Within DFT-PBEsol, Sr2PdTeO6 (C2/m) is found to have a shear modulus (Hill average) of 42.21 GPa, a Young's modulus (Hill average) of 113.1 GPa and a Poisson's ratio (Hill average) of 0.340.
Within MACE-MPA-0 (machine-learned potential), Ca4Zn2Cd2AsP3 (Pm) is found to have a shear modulus (Hill average) of 22.91 GPa, a Young's modulus (Hill average) of 59.36 GPa, a highest zone-centre vibration of the computed cell of 241.3 cm⁻¹, an energy of mixing from Ca2ZnCdP2 and Ca2ZnCdAs2 in the P2/m structure of -0.416 meV/atom, a Poisson's ratio (Hill average) of 0.296 and a longitudinal speed of sound in a polycrystal of 4.443 km/s.